Calculated properties

BaNdAuSe2S in Cmcm, no. 63 by r2SCAN+rVV10 => formation energy per atom -1.80 eV per atom
CsPuF5 in C2/c, no. 15 by r2SCAN+U => formation energy per atom -3.61 eV per atom
BeSn2F6 in C2/c, no. 15 by r2SCAN+rVV10 => formation energy per atom -2.80 eV per atom
Sc4HfGa5 in P4/mmm, no. 123 by DFT-r2SCAN => formation energy per atom -0.59 eV per atom